Calculations on ordered Sn$_{0.5}$Si$_{0.5}$AlO$_{3}$ (R3) with vdW-DF-cx yield an electron effective mass m* of 0.70 m₀.
Calculations on ordered Ba$_{0.5}$Sr$_{0.5}$ZrO$_{3}$ (Amm2) (started as Amm2) with rigid-ion Morse (force field) (remark: doubtful) yield an average volume per atom of 14.6 Å3/atom.